When an In atom (bonded to 6 O at 2.08 to 2.35 Å) in amorphous phase of In-Ga-Zn-O with 3:1:1 cation stoichiometry (quenched sample no. 2, free of defects) is calculated with DFT-r2SCAN (remark: such values missed their lab check, which had only other elements; a learned potential made the glass; the sign means little, as η is near 1), the ¹¹⁵In NQCC (C_Q) is -208 MHz and the ηQ is 0.98.